Calculated properties

Calculations on Pt4NiCd (space group #123) with DFT (LDA) yield an elastic stiffness coefficient c33 of 312.5 GPa, an elastic stiffness coefficient c44 of 94.64 GPa, a maximum site-projected spin moment of 0.668 Bohr magnetons, an orbital magnetic moment μL of the most magnetic species of 0.002 Bohr magnetons, an isotropic Poisson ratio (VRH) of 0.357 and a longitudinal sound speed in the polycrystalline material of 4.419 km s⁻¹. Calculations on α-Al4SiC4 with DFT-r2SCAN yield an elastic stiffness coefficient c33 of 408.8 GPa, an elastic stiffness coefficient c44 of 121.3 GPa, an isotropic Poisson ratio (VRH) of 0.198, a longitudinal sound speed in the polycrystalline material of 10.93 km s⁻¹, a transverse acoustic velocity vT in polycrystalline form of 6.706 km s⁻¹ and a Debye temperature from elastic constants of 985.7 K. Calculations on potassium hexafluorobismuthate(V) (KBiF6) (space group #148) with DFT-r2SCAN yield an elastic stiffness coefficient c33 of 44.45 GPa, an elastic stiffness coefficient c44 of 8.09 GPa, an isotropic Poisson ratio (VRH) of 0.262, a longitudinal sound speed in the polycrystalline material of 2.806 km s⁻¹, a transverse acoustic velocity vT in polycrystalline form of 1.593 km s⁻¹ and a Debye temperature from elastic constants of 212.7 K. Calculations on Zr2RuGe2 (space group #127) with DFT-PBEsol yield an elastic stiffness coefficient c33 of 241.9 GPa, an elastic stiffness coefficient c44 of 109.4 GPa, an isotropic Poisson ratio (VRH) of 0.291, a longitudinal sound speed in the polycrystalline material of 5.790 km s⁻¹, a transverse acoustic velocity vT in polycrystalline form of 3.144 km s⁻¹ and a Debye temperature from elastic constants of 405.4 K. Calculations on Pd5Cu3 (space group #123) with DFT-r2SCAN yield an elastic stiffness coefficient c33 of 195.6 GPa, an elastic stiffness coefficient c44 of 92.86 GPa, an isotropic Poisson ratio (VRH) of 0.362, a longitudinal sound speed in the polycrystalline material of 4.752 km s⁻¹, a transverse acoustic velocity vT in polycrystalline form of 2.208 km s⁻¹ and a Debye temperature from elastic constants of 309.5 K. Calculations on Sr4CuAuSb2 (space group #123) with vdW-DF3-opt2 yield an elastic stiffness coefficient c33 of 81.29 GPa, an elastic stiffness coefficient c44 of 20.35 GPa, an isotropic Poisson ratio (VRH) of 0.250, a longitudinal sound speed in the polycrystalline material of 3.478 km s⁻¹, a transverse acoustic velocity vT in polycrystalline form of 2.009 km s⁻¹ and a Debye temperature from elastic constants of 214.9 K. Calculations on MgCd2Sn2Te5 (space group #166) with DFT-r2SCAN yield an elastic stiffness coefficient c33 of 76.19 GPa, an elastic stiffness coefficient c44 of 24.54 GPa, an isotropic Poisson ratio (VRH) of 0.293, a longitudinal sound speed in the polycrystalline material of 3.550 km s⁻¹, a transverse acoustic velocity vT in polycrystalline form of 1.919 km s⁻¹ and a Debye temperature from elastic constants of 206.6 K. Calculations on CoPtGeSi3 (space group #160) with DFT-PBEsol yield an elastic stiffness coefficient c33 of 209.0 GPa, an elastic stiffness coefficient c44 of 44.59 GPa, an isotropic Poisson ratio (VRH) of 0.374, a longitudinal sound speed in the polycrystalline material of 5.350 km s⁻¹, a transverse acoustic velocity vT in polycrystalline form of 2.403 km s⁻¹ and a Debye temperature from elastic constants of 329.9 K.